Simulation summary

Al2 As2 Ga5 In3 Sb8 in Pm by N12 -> energy of mixing from In4AlAsSb4 and Ga4AlAsSb4 in the R3m structure 19.72 meV/atom